Formula, Symmetry, Functional, me* (DOS) [m0], Electron effective density of states (Nc) at 300 K [cm⁻³], gap to the next-higher conduction band in the same spin channel [eV], Energy offset to the CBM of the other spin channel [eV], Hole effective mass mp* [m0], Valence band DOS mass [m0]
NpCsTe₂, #194, r²SCAN+rVV10, 0.71, 1.5e+19, 0.14, 0.43, 0.83, 0.56